an isolated slab with 6 metal-atom layers built from bulk ferroelectric Pca21 Hf0.5Zr0.5O2 in the (100) orientation (polar axis c, Hf and Zr in alternate planes, 1×2 cell, bare, doped with 1 La for Hf and 1 F for O per 51 Å² cell, dopants in the outermost cation layer at the face with the lower vacuum level before doping) was studied in r²SCAN+rVV10 (remark: not checked against measurements; the doped film is only metastable), where its shortest distance from La to F equals 2.50 Å and its mean change in the bond vectors far from the dopants equals 0.01 Å.
Within r²SCAN+rVV10, a slab model of the monoclinic ZrO2 (001) surface (P21/c, free-standing, 6 cation layers) ((2×1) slab cell, clean, 1 La-for-Zr and 1 F-for-O substitutions per 54 Å² surface unit cell, dopants at the slab centre) (remark: not checked against measurements) is found to have a shortest distance from La to F of 2.42 Å and a mean change in the bond vectors far from the dopants of 0.07 Å.